First-principles data

monoclinic GeSbTe3 (P2_1/m) | HSE06 (remark: doubtful) | electronic density of states near the Fermi level (within about 0.2 eV) 0.470 states/eV per atom
cubic Ni3MnS4 (P-43m), under biaxial strain of -0.75% in the (110) plane | HSE06 | electronic density of states near the Fermi level (within about 0.2 eV) 0.322 states/eV per atom | elastic strain energy 0.713 meV/atom | average of the two in-plane principal stresses (tension taken as positive) -0.931 GPa